Computed values

Q: What does DFT (r2SCAN) give for an N dangling bond (backed by three Ga) with added F near the interface of SiO2 on the polar faces of GaN (1.1 Å into the GaN from interface 2, the N face, (000-1), of GaN against SiO2) (remark: one site in one model; the site was built around H, so may be tight; a lower structure may be missing; not checked against measurements)?
A: The binding energy (positive if bound) relative to interstitial F 4.9 Å into the GaN (Fermi level at the VBM of GaN) is 2.67 eV and the binding energy (positive if bound) relative to interstitial F 4.9 Å into the GaN (Fermi level at mid-gap of GaN) is 1.40 eV.